Simulation summary

HSE06 predicts that rhombohedral Sr-Zn compound SrZn3(11-20) surface (R-3m) (6.5 Å slab) (remark: doubtful: it includes the strain energy of another functional's geometry) has a specific surface energy of 0.8 J/m^2.
AM05 predicts that the (001) surface of Sr3SiO (Pnma) (7.0 Å film) (remark: doubtful: it includes the strain energy of another functional's geometry) has a specific surface energy of 0.7 J/m^2.
rev-vdW-DF2 gives Cs substituting for Rb in RbHS (R3m) (1 in 12) a substitution energy of 0.0 eV.
rVV10 gives As at the Se position (AsSe) (site 1 of 3) in orthorhombic W2SSe3 (Pmm2) (sublattice concentration 1/12) (remark: doubtful) a computed largest Eg near the Fermi energy of 0.645 eV.